Simulation summary

Crystal & Case & Method & Interatomic distance r(Ga-N) for the bond to the departing group [Å] \\
\hline
reaction intermediate for cleavage of the Ga–N bond in GaCl2(H2O)-NHGa(OH)2(H2O) (GaN cluster model) by HCl in aqueous solution & 3 further explicit waters, etchant at 1 mol/L, its parts already together, a path on which the metal first binds the new group; at this point: with the bond whole and a new group other than water on the metal & B3LYP-D4/C-PCM & 1.960 \\